## CrH2N2 (P63/mmc, No. 194)
r2SCAN+rVV10 results
incompressibility: 81 GPa

## Al3Te5Tl (P21, No. 4)
r2SCAN meta-GGA results
incompressibility: 18 GPa

## AgBi5Te2 (P-3m1)
r2SCAN+rVV10 results
incompressibility: 36 GPa

## MoO4Pt2 (C2/c, No. 15)
r2SCAN meta-GGA results
incompressibility: 134 GPa

## Ag4CaMg8 (I4/mmm, No. 139)
r2SCAN meta-GGA results
incompressibility: 53 GPa

## Cu2ScSi2 (I4/mmm, No. 139)
r2SCAN meta-GGA results
incompressibility: 132 GPa

## Tl2VO3 (P21/m)
r2SCAN+U results
incompressibility: 33 GPa

## BeS3Si (C2221, No. 20)
r2SCAN+rVV10 results
incompressibility: 61 GPa

## Br2O2Pb3 (Pnma, No. 62)
r2SCAN+rVV10 results
incompressibility: 28 GPa

## SbSn2 (R-3m, No. 166)
r2SCAN+rVV10 results
incompressibility: 40 GPa

## As2Ga12Te13Zn (Cm, No. 8)
r2SCAN+rVV10 results
incompressibility: 33 GPa

## Cu2B2Se3S (C2)
r2SCAN meta-GGA results
incompressibility: 103 GPa